Computed values

lutetium oxide iodide (LuOI) (P4/nmm), +2% biaxial strain in the (001) plane, other dimensions held
functional: PBE+D3(BJ)
mean nearest-neighbor separation: 2.604 Å
min. I–1NN distance: 3.355 Å
longest I–X distance (X = first-shell neighbor): 4.260 Å

Sr2ZrRuO6 (P4/mmm), -1.5% uniaxial strain along [001], other dimensions held
functional: GGA-PBEsol
mean nearest-neighbor separation: 2.137 Å
min. Ru–1NN distance: 1.968 Å
longest Ru–X distance (X = first-shell neighbor): 1.968 Å

MoZrTaTe6, sheet
functional: GGA-PBE
mean nearest-neighbor separation: 2.797 Å
height difference Δz between the highest and lowest atoms: 3.679 Å
unit-cell edge length a: 6.419 Å
average Te-site bond length (3 nearest neighbors): 2.822 Å

Pb6ZnSe7 (R-3m), +3.6% uniaxial strain along [0001], other dimensions held
functional: GGA-PBEsol
mean nearest-neighbor separation: 3.008 Å
min. Zn–1NN distance: 2.790 Å
longest Zn–X distance (X = first-shell neighbor): 2.790 Å

MoNi3 (Pmmn), on the lattice of NbNi3
functional: r²SCAN
mean nearest-neighbor separation: 2.526 Å
average Mo-site bond length (12 nearest neighbors): 2.576 Å

ordered Ta3Sn0.5Ge0.5 (Pm-3), +1.5% biaxial strain in the (001) plane, other dimensions held
functional: GGA-PBEsol
mean nearest-neighbor separation: 2.675 Å
min. Ge–1NN distance: 2.910 Å
longest Ge–X distance (X = first-shell neighbor): 2.936 Å

KCdSb (P63mc), on the lattice of KZnSb
functional: GGA-PBEsol
mean nearest-neighbor separation: 2.938 Å
average Cd-site bond length (3 nearest neighbors): 2.658 Å

Hf3Zr2TiN6 (C2/m), +3.6% uniaxial strain along [001], other dimensions held
functional: r²SCAN
mean nearest-neighbor separation: 2.236 Å
min. Hf–1NN distance: 2.213 Å
longest Hf–X distance (X = first-shell neighbor): 2.344 Å

TiYAl2O6 (P-3m1), +2.25% shear strain between [1-100] and [0001]
functional: GGA-PBE
mean nearest-neighbor separation: 1.933 Å
min. Al–1NN distance: 1.857 Å
longest Al–X distance (X = first-shell neighbor): 1.913 Å

SnCdO2, freestanding sheet
functional: GGA-PBEsol
mean nearest-neighbor separation: 2.193 Å
height difference Δz between the highest and lowest atoms: 1.725 Å
unit-cell edge length a: 4.089 Å
average Cd-site bond length (4 nearest neighbors): 2.164 Å

Nb3TiO8 (Cmmm), -4.5% uniaxial strain along [010], other dimensions held
functional: GGA-PBE
mean nearest-neighbor separation: 1.972 Å
min. Ti–1NN distance: 1.884 Å
longest Ti–X distance (X = first-shell neighbor): 2.038 Å

cubic strontium titanium oxide, +2% biaxial strain in the (001) plane, other dimensions held
functional: DFT-LDA
mean nearest-neighbor separation: 2.112 Å
min. O–1NN distance: 1.931 Å
longest O–X distance (X = first-shell neighbor): 1.969 Å

lithium bromide (LiBr), freestanding sheet
functional: GGA-PBEsol
mean nearest-neighbor separation: 2.516 Å
height difference Δz between the highest and lowest atoms: 3.076 Å
unit-cell edge length a: 4.278 Å

TaWC (P3m1), on the lattice of HfWC
functional: GGA-PBEsol
mean nearest-neighbor separation: 2.161 Å
average Ta-site bond length (3 nearest neighbors): 2.197 Å

Na2Ga (I4/mcm), on the lattice of Na2Au
functional: GGA-PBE
mean nearest-neighbor separation: 3.014 Å
average Ga-site bond length (10 nearest neighbors): 3.048 Å

Eu2CrMnSb4 (Imm2), on the lattice of Eu2CrMnBi4
functional: GGA-PBE
mean nearest-neighbor separation: 3.046 Å
first-shell ⟨d⟩ at the Sb site: 3.141 Å

ScGa3C3 (P-6m2), on the lattice of ScIn3C3
functional: r²SCAN
mean nearest-neighbor separation: 2.193 Å
first-shell ⟨d⟩ at the Ga site: 2.261 Å

Ta2HfN3 (P-6), on the lattice of Ta2NbN3
functional: DFT-LDA
mean nearest-neighbor separation: 2.057 Å
average Hf-site bond length (6 nearest neighbors): 2.170 Å

zirconium orthosilicate (ZrSiO4) (P21), on the lattice of GeSiO4
functional: GGA-PBEsol
mean nearest-neighbor separation: 1.732 Å
average Zr-site bond length (4 nearest neighbors): 1.961 Å

ScHS2 (Cmc21), +1.5% biaxial strain in the (010) plane, other dimensions held
functional: PBE+D3(BJ)
mean nearest-neighbor separation: 1.965 Å
min. S–1NN distance: 1.365 Å
longest S–X distance (X = first-shell neighbor): 2.610 Å

NbSTe (P63mc), on the lattice of MoSTe
functional: PBE+D3(BJ)
mean nearest-neighbor separation: 2.551 Å
average Nb-site bond length (6 nearest neighbors): 2.610 Å

Ca2SnS4 (Ama2), on the lattice of Sr2SnS4
functional: GGA-PBE
mean nearest-neighbor separation: 2.562 Å
first-shell ⟨d⟩ at the Ca site: 2.965 Å

Cd4SSe3 (Cm), +3% uniaxial strain along [010], other dimensions held
functional: GGA-PBEsol
mean nearest-neighbor separation: 2.600 Å
min. Cd–1NN distance: 2.556 Å
longest Cd–X distance (X = first-shell neighbor): 2.658 Å

Hf5Ge3 (P63/mcm), -1.5% biaxial strain in the (10-10) plane, other dimensions held
functional: r²SCAN
mean nearest-neighbor separation: 2.699 Å
min. Hf–1NN distance: 2.685 Å
longest Hf–X distance (X = first-shell neighbor): 3.477 Å